{"formula": "RbInSn3Ge2", "sg": "#36", "xc": "r²SCAN", "bulk modulus [GPa]": 41}